DFT results

Within r²SCAN+rVV10, an unsupported (-111) nanosheet comprising 6 cationic layers of m-ZrO2 (P21/c) (bare, doped with 1 Si for Zr per 44 Å² cell, dopants in the second cation layer) (remark: not checked against measurements) is found to have an effective coordination number averaged over Si sites of 4.0, an average length of the bonds formed by silicon of 1.657 Å, a mean QTAIM charge of Si of 3.19 e and an average change in host bond vectors far from the dopant sites of 0.02 Å. Within optB88-vdW//r²SCAN+rVV10, the reaction Hf(NMe2)4 → C8H23HfN4* + H* (by C-H scission; Hf(NMe2)4 = tetrakis(dimethylamido)hafnium) at a full inhibitor layer of pyridine (bound by pyridine → C5H4N* + ½ H2; 4.7 per nm²), less one molecule per cell, on bare Cu(111) (1.48 nm² cell) (remark: not checked against measurements; a product has no bond to the surface, and might desorb) is found to have an energy of the adsorbed products relative to the separated reactants of 0.21 eV. Interstitial Au in diamond cubic Si (Fd-3m) (charge 0, spin 1/2, about Td symmetry, nucleus: Si with 4 Si at 2.35 to 2.36 Å, 9.74 Å from the atom with the most spin, mean of 12 alike) was studied in r²SCAN on HSE06 geometries (remark: this charge is never the stable one; probably depends on the cell's size; the isotropic part lacks core polarization), where its isotropic hyperfine interaction with the ²⁹Si nucleus equals -3.59 MHz and its ²⁹Si anisotropic HFCC A_aniso (A∥ = A_iso + 2A_aniso) equals -0.33 MHz. the Σ53 (6-41)[11-2] symmetric tilt grain boundary in fcc Al was studied in RPBE (remark: the same calculation in r2SCAN missed its lab check), where its grain boundary formation energy equals 0.455 J/m². A freestanding 1.03-nm-diameter nanowire oriented along the [010] direction of platinum silicide (PtSi) (Pnma, #62) (20-atom Pt10Si10 repeat unit, axial transport at 300 K) was studied in PBEsol on rescaled r²SCAN geometries (remark: not checked against measurements), where its ballistic conductance equals 6.24 G₀, its area-normalized ballistic conductance equals 0.584 ×10¹⁵ S/m², its conductance per unit cross section relative to bulk in the ballistic limit equals 1.35 and its conductivity relative to bulk at the same constant relaxation time equals 0.862. Within PBEsol + Boltzmann transport with a constant mean free path, cubic rhenium trioxide (at the r2SCAN equilibrium geometry) (remark: not checked against measurements) is found to have a transverse orbital magnetoresistance Δρ/ρ at Bλ = 100 T nm (averaged over three axes) of 0.35 %, a transverse orbital magnetoresistance Δρ/ρ at Bλ = 1000 T nm (averaged over three axes) of 12 %, an orbital Δρ_∥/ρ_0 averaged over three axes at Bℓ = 100 T·nm of 0.080 % and an orbital Δρ_∥/ρ_0 averaged over three axes at Bℓ = 1000 T·nm of 1.8 %. Within r²SCAN+rVV10, a surface Ir atom (bonded to 9 Ir, and to C and Al of the adsorbate; 0.2 Å above the adsorbate-free surface's top heavy atom) beside intact adsorbed AlMe2Cl on clean Ir(111) (surface coverage 0.98 nm⁻²) (remark: partly dissociated, with a bond stretched by over 18%) is found to have a minimum bond distance r_min(Ir–Ir) of 2.70 Å, a maximum Ir–Ir bond length of 2.84 Å, an Ir(surface)-C(adsorbate) bond distance of 2.17 Å and an Ir(surface)-Al(adsorbate) bond distance of 2.56 Å. the AlBr* → Al* + Br* step on the (111) surface of Al3Sc with mixed Al/Sc termination was studied in rev-vdW-DF2 (remark: this method puts whole depositions too far uphill), where its surface reaction energy ΔE, each adsorbate in its own cell equals -0.16 eV. Within scalar-relativistic LDA, an isolated pair of neutral K and Ca atoms (lowest electronic state found, relative to the separate atoms) (remark: not checked against measurements) is found to have an interatomic potential energy U(r) at r = 3 Å of 0.344 eV, an interatomic potential energy U(r) at r = 3.25 Å of -0.001 eV, an interatomic potential energy U(r) at r = 3.5 Å of -0.198 eV and an interatomic potential energy U(r) at r = 3.75 Å of -0.293 eV. the surface reaction Rh(CH2CHCHCH2)(ads) + O(ads) → Rh(ads) + CH2CHCHCH2O(ads) on Rh(211) was studied in optB88-vdW//rev-vdW-DF2 (remark: the same calculation in rev-vdW-DF2 missed its lab check; the saddle is only one stage's, and another may be higher; DFT didn't follow the whole path), where its activation energy relative to the separately adsorbed reactants equals 1.86 eV. Within PBE0-D3(BJ)//ωB97X-D3(BJ), the gas-phase dissociative electron attachment e⁻ + GaMe(OH2) → Ga(OH2)⁻ (as loosely held pieces) + CH3 (remark: not checked against measurements) is found to have a thermochemical threshold at 0 K of 2.06 eV. The reaction HF(g) → F(surface) + 1/2 H2(g) on bare RuAl(110) following fluorine adsorption, 23.9 × 10¹⁴ cm⁻² F added (A = 1.00 nm² per surface cell) was studied in rev-vdW-DF2//r²SCAN+rVV10 (remark: r2SCAN+rVV10 missed its lab check; a rebuilt layer, which a real surface needn't reach; r2SCAN+rVV10's magnetism here may be an artefact), where its mean energy change of the reaction on going from zero to this coverage equals -1.28 eV. Within r²SCAN on r²SCAN+rVV10 geometries, an N atom (in C6H19N3Sb; bonded to 2 C and Sb; accepting an H bond from O) of reacted Sb(NMe2)3 (turned into C6H19N3Sb (with H from the slab, on O)) on α-cristobalite SiO2(101) slab with single (Q3) silanols at a coverage of 4.9 nm⁻² (surface coverage 0.61 nm⁻²) (remark: other products may be lower) is found to have a N Bader charge (ground state) of -1.27 e. H interstitial in amorphous In-Ga-Zn-O (In:Ga:Zn = 1:2:1) (avg. over sites) was studied in HSE06 (relaxed in HSE06) (remark: a learned potential made the glass; not checked against measurements; in r2SCAN it would probably ionise first at some sites), where its ΔE‡ of the lowest-barrier H hop among metals, defect charge -1 equals 0.87 eV. A vacancy of Hf next to a vacancy of O in HfSiO4 (I41/amd) (charge -3, spin 1/2, about Cs symmetry, nucleus: Si with 3 O at 1.63 Å, with the most spin) was studied in DD-PBE0 on HSE06 geometries, where its Voronoi atomic spin population ρ equals 0.623 electrons. Ti(CH3CH(CH3)O)(CH3C(CH3)O) adsorbed on Si-terminated C54-TiSi2(111) was studied in rev-vdW-DF2, where its total net Bader charge summed over the adsorbate atoms equals 0.09 e, its Δφ on adsorption at 1.36 nm² per adsorbate equals -0.41 eV and its wavenumber of the stiffest harmonic adsorbate mode equals 3017 cm^-1. Within CCSD(T)//ωB97X-D3(BJ), the gas-phase ion-pair formation e⁻ + CF3COMe → CF3C(O)CH2⁺ (rearranged) + H⁻ + e⁻ (parent molecule: 1,1,1-trifluoroacetone) (remark: not checked against measurements) is found to have a thermochemical threshold at 0 K of 13.02 eV. Within rev-vdW-DF2, cyclo[CH(SiI3)CHCHCHCH] on Ru/Si-terminated CsCl-type RuSi(110) (remark: this method missed its lab check on binding energies) is found to have a harmonic Gibbs free energy of adsorption at 10 Pa and 200 °C of 0.00 eV, a harmonic Gibbs free energy of adsorption at 10 Pa and 300 °C of 0.32 eV and a harmonic Gibbs free energy of adsorption at 10 Pa and 400 °C of 0.65 eV. Within B2GP-PLYP-D3(BJ)//ωB97X-D3(BJ), the dissociative attachment process e + CoBr(CO)3 → Br⁻ + Co(CO)3 in the gas phase (remark: not checked against measurements; a ground state's spin is unsure; spin-contaminated) is found to have a thermochemical threshold at 0 K of 0.01 eV. CH3C(C)N* on Mo(321) was studied in rev-vdW-DF2 (remark: this method missed its lab check), where its formation energy referenced to gas-phase CH4, NH3 and H2 equals 1.51 eV. C substituting for Se in an isolated 2H-WSe2 monolayer biaxially stretched by 4% was studied in rev-vdW-DF2, where its stable charge state at midgap Fermi level equals 0.00 e. Iridium incorporated on the silicon sublattice in 4H-silicon carbide (hexagonal Si site, spin moment 1 μB in charge state 0 and 2 μB in charge state -1) was studied in r²SCAN + one-dimensional multiphonon theory with HSE06 coupling (remark: from an extrapolated curve; such values missed their lab check badly, and real capture can be far faster), where its direct NMP electron capture cross section, 300 K, charge state 0 equals 4.4e-16 cm². [Sn(NH3)(OH)4(H2O)](aq) (distorted octahedral singlet complex) was studied in ωB97M-V/SMD//B3LYP-D4 with no outer waters, where its Sn–N(NH₃) WBI equals 0.39, its WBI_min(Sn–OH) equals 0.57, its greatest Wiberg bond index from Sn to a hydroxido ligand equals 0.58 and its Wiberg bond index between tin and the aqua ligand equals 0.24. Within harmonic transition-state theory on optB88-vdW//rev-vdW-DF2, the reaction SiH3SiHSiH3* → SiH3SiH* + SiH3* on Mo/Si-terminated tetragonal MoSi2(110) (remark: the same calculation in rev-vdW-DF2 missed its lab check on barriers) is found to have a log10 of the reverse rate coefficient in s⁻¹ per surface site at 300 °C, for unit coverages of the reacting species of 8.9. Within r2SCAN, o-HfO2 (Pca2₁, polar) ((111) film, -1% biaxial strain, homogeneous switching via the tetragonal phase) (remark: not checked against measurements) is found to have a barrier height for polarization switching of 81.7 meV per formula unit and a switched charge density along c divided by two (P_s) of 54.2 μC/cm². Within r²SCAN+rVV10, Hf0.5Zr0.5O2 (Pca2₁) doped with Ge at 6.25% of the cation sublattice ((111) epitaxial film, biaxial strain of 0%, alloy modelled by one Hf15Zr15Ge2O64 SQS, spatially uniform switching where the spacer layers turn polar and the polar layers turn into spacers) (remark: another path to the same state is lower) is found to have an average volume per cation in the transition-state structure of 34.70 Å3 and a calculated bandgap energy (at the transition state) of 4.67 eV. Ti on Mo's site beside O on S's site in free-standing monolayer 2H-MoS2 was studied in r²SCAN+rVV10+SOC (remark: such values missed their lab check), where its charge-state transition level (+1/0) referenced to the VBM equals -0.25 eV, its charge-state transition level (+1/0) under the CBM equals 1.98 eV, its CTL (+1/0) w.r.t. vacuum equals -6.38 eV, its charge-state transition level (0/-1) referenced to the VBM equals 0.76 eV, its charge-state transition level (0/-1) under the CBM equals 0.97 eV and its CTL (0/-1) w.r.t. vacuum equals -5.37 eV. Within CCSD(T)//PBE0-D3(BJ), the gas-phase reaction CH2ICHO → CH2CO + HI (remark: not checked against measurements) is found to have a heat of reaction, ΔH, at 298 K of 60.7 kJ/mol. an As• defect bonded to one each of Al, Ga and In near the Al2O3/In0.5Ga0.5As(001) (As-terminated) interface (1.0 Å into the In0.5Ga0.5As from interface 2, the lower As-terminated (001) face of In0.5Ga0.5As against Al2O3, total charge 0, reaction: As-H + HF → As-F + H2) was studied in r2SCAN (remark: one path at one site in one model; an end point may not be fully relaxed; the path dips below its start; not checked against measurements), where its reaction energy, ΔE equals 0.89 eV. Within transition-state theory on optB88-vdW//r²SCAN+rVV10 (no better than guessing on published processes), the initial uptake of MoO2Cl2 after the inhibitor (dimethylamino)trimethylsilane (100 Pa; a layer with a one-molecule gap in each cell wherever it stays) on bare TiN(100) versus amorphous HfO2 with 6.7 OH per nm² (precursor at 10 Pa) (remark: r2SCAN+rVV10 missed its lab check on sticking probabilities; first steps on ideal surfaces, not a film's selectivity; one patch of a glass that a learned potential made; this approach missed its lab check on selectivity) is found to have a log10(rate on TiN(100) / rate on HfO2) at 250 °C of 0.0. An O atom (bonded to 3 Ga; to 1 In and 3 Ga without the defect; 2.79 Å from the defect) at an O vacancy (charge +2; the missing O was bonded to 1 In, 1 Ga and 1 Zn; nearest metals Ga at 2.3 Å, In at 2.5 Å, Zn at 2.7 Å, Ga at 2.7 Å and Ga at 3.2 Å) in amorphous InGaZnO4 (a-InGaZnO4) was studied in LAK on r²SCAN geometries (remark: such values missed their lab check; a learned potential made the glass), where its nuclear quadrupole coupling constant C_Q of ¹⁷O equals 3.55 MHz. neutral THF loss from gaseous SnF4(thf) upon electron attachment to give SnF4⁻ (thf: tetrahydrofuran) was studied in ωB97M-V//ωB97X-D3(BJ) (remark: not checked against measurements), where its thermochemical threshold at 0 K equals -1.40 eV.